Simulation summary

Calculations on GaSbSSe₃ (No. 1) with r²SCAN yield a lowest zone-center optical phonon frequency (negative if imaginary) of 46.71 cm^-1.